Task: estimate the r2SCAN result for RuTi<sub>5</sub> (P4/mmm).
Answer: volume 16 Å³/atom

Task: estimate the r2SCAN result for CoFeCrSi (F-43m).
Answer: volume 11 Å³/atom